* ferroelectric o-phase (Pca21) Hf₀.₅Zr₀.₅O₂ (001) layer between two grounded Ti-terminated TiN (111) contacts, 8 cation planes thick, ordered alloy, rock-salt TiN strained to fit the film, abrupt single-domain model, polarization counted from cubic fluorite, with W in place of all the outermost cations and 1 O added for each outermost cation at its top interface: RPBE on r2SCAN+rVV10 geometries (remark: not checked against measurements; sensitive to spin; such voltages were far off in lab checks, mostly with the wrong sign) built-in potential V_bi (n-type Schottky barrier at the top electrode minus that at the bottom, at D = 0) 1.51 V